Simulation summary

ligand detachment step Al(N(CH3)3)(a) → Al(a) + N(CH3)3(a) on the Mo(110) slab | harmonic transition-state theory on rev-vdW-DF2 (remark: this method missed its lab check on barriers) | log10 of the forward rate constant in s⁻¹ at 200 °C: 3.7 | log10 of the forward rate constant in s⁻¹ at 300 °C: 5.3 | log10 of the forward rate constant in s⁻¹ at 400 °C: 6.5 | log10 of the reverse rate constant in s⁻¹ at 300 °C, per site at unit coverages: 7.6
surface reaction CH3OH(ads) + O(ads) → CH3O(ads) + OH(ads) on Ru(10-15) | harmonic transition-state theory on r2SCAN+rVV10//rev-vdW-DF2 (remark: the same calculation in rev-vdW-DF2 missed its lab check on barriers; the barrier may be too low, as DFT didn't follow the whole path) | log10 of the forward rate constant in s⁻¹ at 200 °C, per site at unit coverages: 8.2 | log10 of the forward rate constant in s⁻¹ at 300 °C, per site at unit coverages: 8.9 | log10 of the forward rate constant in s⁻¹ at 400 °C, per site at unit coverages: 9.3 | log10 of the reverse rate constant in s⁻¹ at 300 °C, per site at unit coverages: 4.7
RuO(OH)(a) + H(a) → RuO(a) + H2O(a) on CsCl-type RuSi(110) (Ru/Si-terminated) | harmonic transition-state theory on optB88-vdW//rev-vdW-DF2 (remark: the same calculation in rev-vdW-DF2 missed its lab check on barriers; the saddle is only one stage's, and another may be higher; the barrier may be too low, as DFT didn't follow the whole path; DFT didn't follow the whole path) | log10 of the forward rate constant in s⁻¹ at 200 °C, per site at unit coverages: 0.5 | log10 of the forward rate constant in s⁻¹ at 300 °C, per site at unit coverages: 2.8 | log10 of the forward rate constant in s⁻¹ at 400 °C, per site at unit coverages: 4.5 | log10 of the reverse rate constant in s⁻¹ at 300 °C, per site at unit coverages: 6.6
reaction Ir(acac)(CO)2* → Ir(CO)2* + acac* on Ir(111) precovered with 2.5 acac per nm², 1.61 nm² cell, acac: acetylacetonate | harmonic transition-state theory on r2SCAN+rVV10//rev-vdW-DF2 (remark: the same calculation in rev-vdW-DF2 missed its lab check on clean surfaces' barriers; DFT didn't follow the whole path; may be too fast, as any rise to the separated fragments isn't counted) | log10 of the forward rate constant in s⁻¹ at 200 °C: 1.3 | log10 of the forward rate constant in s⁻¹ at 300 °C: 3.2 | log10 of the forward rate constant in s⁻¹ at 400 °C: 4.6 | log₁₀ of the reaction probability per gas-surface collision at 300 °C, without blocking by the layer: 0.0
decomposition of surface-bound Ta(CH3NCH2) to Ta* and CH3NCH2* on Si-terminated TaSi2 (10-12) | harmonic transition-state theory on RPBE//rev-vdW-DF2 | log10 of the forward rate constant in s⁻¹ at 200 °C: -10.1 | log10 of the forward rate constant in s⁻¹ at 300 °C: -6.2 | log10 of the forward rate constant in s⁻¹ at 400 °C: -3.4 | log10 of the reverse rate constant in s⁻¹ at 300 °C, per site at unit coverages: 4.5
CNH2(a) → NH2(a) + C(a), Al3Sc(111), Al/Sc termination | harmonic transition-state theory on r2SCAN+rVV10//rev-vdW-DF2 (remark: the same calculation in rev-vdW-DF2 missed its lab check on barriers) | log10 of the forward rate constant in s⁻¹ at 200 °C: 1.4 | log10 of the forward rate constant in s⁻¹ at 300 °C: 3.6 | log10 of the forward rate constant in s⁻¹ at 400 °C: 5.2
reaction NH* → H* + N* on Si-terminated C54-TiSi2(111) | harmonic transition-state theory on rev-vdW-DF2 (remark: this method missed its lab check on barriers) | log10 of the forward rate constant in s⁻¹ at 200 °C: 2.8 | log10 of the forward rate constant in s⁻¹ at 300 °C: 4.7 | log10 of the forward rate constant in s⁻¹ at 400 °C: 6.0 | log10 of the reverse rate constant in s⁻¹ at 300 °C, per site at unit coverages: 2.1
reaction Al(iPr-amd)(C2H5)* → Al(iPr-amd)* + C2H5* on Al/Co-terminated CoAl(110), iPr-amd: N,N'-diisopropylacetamidinate | harmonic transition-state theory on optB88-vdW//rev-vdW-DF2 (remark: the same calculation in rev-vdW-DF2 missed its lab check on barriers) | log10 of the forward rate constant in s⁻¹ at 200 °C: 11.2 | log10 of the forward rate constant in s⁻¹ at 300 °C: 11.6 | log10 of the forward rate constant in s⁻¹ at 400 °C: 11.9 | log10 of the reverse rate constant in s⁻¹ at 300 °C, per site at unit coverages: 7.8
surface reaction RhCl(CO)2(ads) + B(ads) → Rh(CO)2(ads) + BCl(ads) on Rh(111) | harmonic transition-state theory on r2SCAN+rVV10//rev-vdW-DF2 (remark: the same calculation in rev-vdW-DF2 missed its lab check on barriers; the slab's lower magnetic state isn't used) | log10 of the forward rate constant in s⁻¹ at 200 °C, per site at unit coverages: 6.8 | log10 of the forward rate constant in s⁻¹ at 300 °C, per site at unit coverages: 7.8 | log10 of the forward rate constant in s⁻¹ at 400 °C, per site at unit coverages: 8.6 | log10 of the reverse rate constant in s⁻¹ at 300 °C, per site at unit coverages: 4.8
reaction NiCp2* → Ni(cyclo[CCHCHCHCH])(Cp)* + H* on Ni/Si-terminated NiSi(111) precovered with 2.6 Si per nm², surface cell area 1.54 nm² | harmonic transition-state theory on r2SCAN+rVV10//rev-vdW-DF2 (remark: the same calculation in rev-vdW-DF2 missed its lab check on clean surfaces' barriers; may be too fast, as any rise to the separated fragments isn't counted) | log10 of the forward rate constant in s⁻¹ at 200 °C: 3.5 | log10 of the forward rate constant in s⁻¹ at 300 °C: 5.4 | log10 of the forward rate constant in s⁻¹ at 400 °C: 6.7 | log10 of the probability of reaction per surface impingement from the gas at 300 °C: -1.0
cleavage of iodine from surface-bound SiI2CH3, with SiICH3 and I both staying adsorbed, on NbSi2(10-12) terminated by silicon | harmonic transition-state theory on RPBE//rev-vdW-DF2 | log10 of the forward rate constant in s⁻¹ at 200 °C: 11.3 | log10 of the forward rate constant in s⁻¹ at 300 °C: 11.6 | log10 of the forward rate constant in s⁻¹ at 400 °C: 11.7 | log10 of the reverse rate constant in s⁻¹ at 300 °C, per site at unit coverages: 7.4
reaction AlCpCl* → AlCl* + (Cp)* on Al-terminated θ-CuAl2(001) | harmonic transition-state theory on RPBE//rev-vdW-DF2 (remark: no saddle was found on the path) | log10 of the forward rate constant in s⁻¹ at 200 °C: 8.0 | log10 of the forward rate constant in s⁻¹ at 300 °C: 8.8 | log10 of the forward rate constant in s⁻¹ at 400 °C: 9.3 | log10 of the reverse rate constant in s⁻¹ at 300 °C, per site at unit coverages: 10.9
the reaction SiHOC(CH3)(CHC(CH3)(O))* → acac* + SiH* on Si-terminated MnP-type RhSi(011) (axes b < a < c), acac: acetylacetonate | harmonic transition-state theory on optB88-vdW//rev-vdW-DF2 (remark: the same calculation in rev-vdW-DF2 missed its lab check on barriers) | log10 of the forward rate constant in s⁻¹ at 200 °C: -0.2 | log10 of the forward rate constant in s⁻¹ at 300 °C: 2.4 | log10 of the forward rate constant in s⁻¹ at 400 °C: 4.3 | log10 of the reverse rate constant in s⁻¹ at 300 °C, per site at unit coverages: 11.5
reaction (EtCp)* → cyclo[C(CHCH3)CHCHCHCH]* + H* on Si-terminated CoSi2(111) | harmonic transition-state theory on RPBE//rev-vdW-DF2 (remark: the barrier may be too low, as DFT didn't follow the whole path) | log10 of the forward rate constant in s⁻¹ at 200 °C: 2.1 | log10 of the forward rate constant in s⁻¹ at 300 °C: 4.0 | log10 of the forward rate constant in s⁻¹ at 400 °C: 5.3 | log10 of the reverse rate constant in s⁻¹ at 300 °C, per site at unit coverages: 4.3
reaction Mo(Cp)* + H* → Mo* + CpH* on Si-terminated Mo3Si(110) | harmonic transition-state theory on optB88-vdW//rev-vdW-DF2 (remark: the same calculation in rev-vdW-DF2 missed its lab check on barriers; a lower minimum lies just before the saddle; only an estimate, as no saddle converged) | log10 of the forward rate constant in s⁻¹ at 200 °C, per site at unit coverages: -15.0 | log10 of the forward rate constant in s⁻¹ at 300 °C, per site at unit coverages: -10.0 | log10 of the forward rate constant in s⁻¹ at 400 °C, per site at unit coverages: -6.4
NCHO* → NCO* + H* on Cu(111) | harmonic transition-state theory on rev-vdW-DF2 (remark: this method missed its lab check on barriers) | log10 of the forward rate constant in s⁻¹ at 200 °C: 4.6 | log10 of the forward rate constant in s⁻¹ at 300 °C: 6.2 | log10 of the forward rate constant in s⁻¹ at 400 °C: 7.4 | log10 of the reverse rate constant in s⁻¹ at 300 °C, per site at unit coverages: 0.5
MoNI3* dissociation to MoNI2* and I* on the Mo/N termination of β-Mo2N(001) | harmonic transition-state theory on rev-vdW-DF2 (remark: this method missed its lab check on barriers; the program warned about an electronic state) | log10 of the forward rate constant in s⁻¹ at 200 °C: 11.9 | log10 of the forward rate constant in s⁻¹ at 300 °C: 12.0 | log10 of the forward rate constant in s⁻¹ at 400 °C: 12.0 | log10 of the reverse rate constant in s⁻¹ at 300 °C, per site at unit coverages: 7.8
Ti(NH)* → Ti* + NH* step on nitrogen/titanium-terminated TiN(100) | harmonic transition-state theory on RPBE//rev-vdW-DF2 | log10 of the forward rate constant in s⁻¹ at 200 °C: -10.2 | log10 of the forward rate constant in s⁻¹ at 300 °C: -6.3 | log10 of the forward rate constant in s⁻¹ at 400 °C: -3.6 | log10 of the reverse rate constant in s⁻¹ at 300 °C, per site at unit coverages: 11.4
the reaction Hf(NH3)Cl4* → Hf(NH2)Cl4* + H* on Hf/N-terminated HfN(100) | harmonic transition-state theory on r2SCAN+rVV10//rev-vdW-DF2 (remark: the same calculation in rev-vdW-DF2 missed its lab check on barriers; the program warned about an electronic state; a much lower path may exist) | log10 of the forward rate constant in s⁻¹ at 200 °C: -4.8 | log10 of the forward rate constant in s⁻¹ at 300 °C: -1.8 | log10 of the forward rate constant in s⁻¹ at 400 °C: 0.2 | log10 of the reverse rate constant in s⁻¹ at 300 °C, per site at unit coverages: -9.9
surface reaction SiCl3CH3_ads → CH3_ads + SiCl3_ads over W(110) | harmonic transition-state theory on RPBE//rev-vdW-DF2 (remark: the path may rise further; only an estimate, as no saddle converged; further bonds break past the saddle; the reactant is unbound in this method, so this means little) | log10 of the forward rate constant in s⁻¹ at 200 °C: 10.7 | log10 of the forward rate constant in s⁻¹ at 300 °C: 11.0 | log10 of the forward rate constant in s⁻¹ at 400 °C: 11.1
dissociation of adsorbed CH3N into adsorbed CH2N and an adsorbed H atom on Ni-terminated δ-Ni2Si(100) (axes b < a < c) | harmonic transition-state theory on optB88-vdW//rev-vdW-DF2 (remark: the same calculation in rev-vdW-DF2 missed its lab check on barriers) | log10 of the forward rate constant in s⁻¹ at 200 °C: 5.5 | log10 of the forward rate constant in s⁻¹ at 300 °C: 6.7 | log10 of the forward rate constant in s⁻¹ at 400 °C: 7.6 | log10 of the reverse rate constant in s⁻¹ at 300 °C, per site at unit coverages: 8.1
Ta(NH3)I3* dissociation to Ta(NH2)I3* + H* over ε-TaN(10-11) with N termination | harmonic transition-state theory on rev-vdW-DF2 (remark: this method missed its lab check on barriers; further bonds break past the saddle) | log10 of the forward rate constant in s⁻¹ at 200 °C: 7.7 | log10 of the forward rate constant in s⁻¹ at 300 °C: 8.5 | log10 of the forward rate constant in s⁻¹ at 400 °C: 9.1 | log10 of the reverse rate constant in s⁻¹ at 300 °C, per site at unit coverages: -2.5
reaction Ti(CH3CH(CH3)O)4* → Ti(CH3CH(CH3)O)3(CH3C(CH3)O)* + H* on Al-terminated Al3Ti(110) | harmonic transition-state theory on RPBE//rev-vdW-DF2 | log10 of the forward rate constant in s⁻¹ at 200 °C: -3.9 | log10 of the forward rate constant in s⁻¹ at 300 °C: -0.9 | log10 of the forward rate constant in s⁻¹ at 400 °C: 1.3 | log10 of the probability of reaction per surface impingement from the gas at 300 °C: -21.9
the reaction Ni(PF3)4* → Ni(PF3)3* + PF3* on Al/Ni-terminated NiAl(110) precovered with 4.9 Al(CH3) per nm², 1.64 nm² cell | harmonic transition-state theory on RPBE//rev-vdW-DF2 (remark: only an estimate, as no saddle converged; the reactant is unbound in this method, so this means little) | log10 of the forward rate constant in s⁻¹ at 200 °C: -5.7 | log10 of the forward rate constant in s⁻¹ at 300 °C: -2.6 | log10 of the forward rate constant in s⁻¹ at 400 °C: -0.4
Al(CH3CH(CH2)CH3)3Cl* → Al(CH3CH(CH2)CH3)2Cl* + CH3CH(CH2)CH3* on the Al/Ir-terminated IrAl(110) surface | harmonic transition-state theory on rev-vdW-DF2 (remark: this method missed its lab check on barriers; a bond is so stretched that an adsorbate may be little more than its pieces; the path may not begin at the reactant's pose; DFT didn't follow the whole path) | log10 of the forward rate constant in s⁻¹ at 200 °C: 11.8 | log10 of the forward rate constant in s⁻¹ at 300 °C: 12.0 | log10 of the forward rate constant in s⁻¹ at 400 °C: 12.2
Ta(C2H4)I4* dissociation to TaI4* + C2H4* on Al3Ta(110)-Al | harmonic transition-state theory on rev-vdW-DF2 (remark: this method missed its lab check on barriers) | log10 of the forward rate constant in s⁻¹ at 200 °C: 8.8 | log10 of the forward rate constant in s⁻¹ at 300 °C: 9.6 | log10 of the forward rate constant in s⁻¹ at 400 °C: 10.1 | log10 of the reverse rate constant in s⁻¹ at 300 °C, per site at unit coverages: 2.5
SiH3I* → SiH3* + I* on Co/Si-terminated CoSi(100) | harmonic transition-state theory on optB88-vdW//rev-vdW-DF2 (remark: the same calculation in rev-vdW-DF2 missed its lab check on barriers; it probably has a faster way to split) | log10 of the forward rate constant in s⁻¹ at 200 °C: 9.7 | log10 of the forward rate constant in s⁻¹ at 300 °C: 10.2 | log10 of the forward rate constant in s⁻¹ at 400 °C: 10.6 | log10 of the reverse rate constant in s⁻¹ at 300 °C, per site at unit coverages: 9.9 | log10 of the probability of reaction per surface impingement from the gas at 300 °C: 0.0
SiI3OH* → SiI2OH* + I* on the Mo/Si-terminated (110) surface of tetragonal MoSi2 | harmonic transition-state theory on r2SCAN+rVV10//rev-vdW-DF2 (remark: the same calculation in rev-vdW-DF2 missed its lab check on barriers; the barrier may be too low, as DFT didn't follow the whole path) | log10 of the forward rate constant in s⁻¹ at 200 °C: 11.1 | log10 of the forward rate constant in s⁻¹ at 300 °C: 11.3 | log10 of the forward rate constant in s⁻¹ at 400 °C: 11.5 | log10 of the reverse rate constant in s⁻¹ at 300 °C, per site at unit coverages: 3.7 | log10 of the probability of reaction per surface impingement from the gas at 300 °C: 0.0
cleavage of hydrogen from surface-bound CHNH, with HCN and H both staying adsorbed, on NiSi2(111) terminated by silicon | harmonic transition-state theory on r2SCAN+rVV10//rev-vdW-DF2 (remark: the same calculation in rev-vdW-DF2 missed its lab check on barriers) | log10 of the forward rate constant in s⁻¹ at 200 °C: -2.0 | log10 of the forward rate constant in s⁻¹ at 300 °C: 0.6 | log10 of the forward rate constant in s⁻¹ at 400 °C: 2.4 | log10 of the reverse rate constant in s⁻¹ at 300 °C, per site at unit coverages: 2.7
elementary step SiBrN(CH3)2* + * → SiN(CH3)2* + Br* on tetragonal WSi2(112) with Si termination | harmonic transition-state theory on rev-vdW-DF2 (remark: this method missed its lab check on barriers) | log10 of the forward rate constant in s⁻¹ at 200 °C: 9.9 | log10 of the forward rate constant in s⁻¹ at 300 °C: 10.3 | log10 of the forward rate constant in s⁻¹ at 400 °C: 10.7 | log10 of the reverse rate constant in s⁻¹ at 300 °C, per site at unit coverages: 8.1
SiClN(CH3)2* → SiN(CH3)2* + Cl* step on the Si-terminated IrSi(011) slab (axes b < a < c) | harmonic transition-state theory on rev-vdW-DF2 (remark: this method missed its lab check on barriers) | log10 of the forward rate constant in s⁻¹ at 200 °C: 5.4 | log10 of the forward rate constant in s⁻¹ at 300 °C: 6.6 | log10 of the forward rate constant in s⁻¹ at 400 °C: 7.5 | log10 of the reverse rate constant in s⁻¹ at 300 °C, per site at unit coverages: 9.2